Calculated properties

According to r2SCAN, from the optical spectrum, Ba<sub>6</sub>O<sub>5</sub> in P4/mmm has a plasma energy of the free electrons of 2.33 eV.